Simulation summary

We ran HSE06 hybrid DFT on H_i^0 in NbW5Mo2 [C2/m] (24-atom cell) and found that its density of states within about 0.4 eV of the Fermi level is 0.347 states/eV per atom.
We ran PET-OMat-S (machine-learned potential) on Ti2CrMnO8 [Cm] and found that its volume is 11.8 Å³ per atom.
We ran DFT (PBEsol) on Ga8Sn [I4/mmm] and found that its lattice constant a is 8.692 Å, its lattice constant c is 4.515 Å, its density is 6.586 g/cm³, its mean distance to the nearest neighbour is 2.830 Å and its shortest distance between two atoms is 2.774 Å.
We ran DFT-LDA on the (100) surface of Sc2Si3 [Fdd2] (6.7 Å film) and found that its work function is 3.86 eV.
When a (10-11)-oriented surface of FeRh4Si2 [R-3m] (6.9 Å film) is calculated with DFT (PBEsol), the net magnetic moment is 0.61 μB per atom.
We ran r2SCAN meta-GGA on a (11-20)-oriented surface of SrCuBi [P-6m2] (9.1 Å film) and found that its surface energy is 0.74 J/m².
We ran r2SCAN+rVV10 on a (11-20)-oriented surface of La2CoCuO6 [R-3] (8.2 Å film) (remark: doubtful) and found that its theoretical band gap is 0.35 eV.
We ran PET-OMat-S (machine-learned potential) on a neutral As-on-Sb antisite (site 5 of 5) in Al6AsSb5 [Cm] (48-atom cell, from the pure elements) and found that its formation energy is -0.52 eV.
When Zn_Ag (site 2 of 2) in Ag3NbSe2Te2 [Cmm2] (1 in 12) is calculated with revPBE0, the theoretical gap between filled and empty levels is 1.202 eV, the net spin moment of the cell is 1 μB and the largest spin moment on one atom is 0.395 μB.
We ran DFT (PBEsol) on the (001) surface of Na2Li2IrO4 [C2/m] (12.0 Å film) and found that its ionization potential is 2.59 eV.
We ran HISS on a (001)-oriented surface of Ag4TeO5 [I4/m] (5.9 Å film) (remark: doubtful: this k-mesh is coarse for a metal) and found that its ionization potential is 6.17 eV.
When S_O in Ba2FeNbO6 [Fm-3m] (1 in 24) is calculated with vdW-DF2 (remark: not the ground state), the theoretical gap between filled and empty levels is 0.000 eV.
When a (010)-oriented surface of Pb4O2SBr2 [C2/m] (4.1 Å film) is calculated with SevenNet-0 (machine-learned potential), the surface energy is 0.19 J/m².
We ran vdW-DF-C09 on Zr2PdZn2 [P4/mbm] and found that its theoretical band gap is 0.00 eV.
We ran TASK on a (010)-oriented surface of Hf3Rh2PdGaAl2 [Amm2] (18.6 Å film) and found that its work function is 3.83 eV.
When a (110)-oriented surface of Pd2In [C2/m] (14.7 Å film) is calculated with r2SCAN+rVV10, the surface energy is 1.77 J/m².
When NbW2Mo8 [C2/m] is calculated with DFT (PBEsol), the volume is 15.6 Å³ per atom.
When a (110)-oriented slab of TiNb (about 10 Å thick) is calculated with HSE12s, the density of states within about 0.2 eV of the Fermi level is 1.286 states/eV per atom.
When IrCo5Al6 [Cmmm] is calculated with DFT (PBEsol), the volume is 11.7 Å³ per atom.
When CsBeCl3 [C2/m] is calculated with LAK, the theoretical widest gap near the Fermi level is 6.250 eV and the theoretical gap between filled and empty levels is 6.250 eV.
When a (100)-oriented surface of Ba8Au2P [C2/m] (13.2 Å film) is calculated with HSE06 hybrid DFT (remark: doubtful: it includes the strain energy of another functional's geometry), the surface energy is 0.18 J/m².
When the (010) surface of Ti2WCu4Al [P21/m] (8.3 Å film) is calculated with r2SCAN meta-GGA, the mean distance to the nearest neighbour is 2.501 Å, the distance between the film's outermost nuclei is 6.653 Å and the shortest distance between two atoms is 2.431 Å.
We ran DFT (PBEsol) on V_Cu^0 in MoCuAl4 [I4/mmm] (24-atom cell, from the pure elements) and found that its formation energy is 1.24 eV.
When Si_Ge (site 4 of 4) in Y3Fe2Ge7 [P2/m] (1 in 14) is calculated with r2SCAN+rVV10, the density of states within about 0.4 eV of the Fermi level is 0.531 states/eV per atom.